At the r2SCAN level, Zr2Rh3Al (P63/mmc) shows a formation energy of -0.90 eV per atom.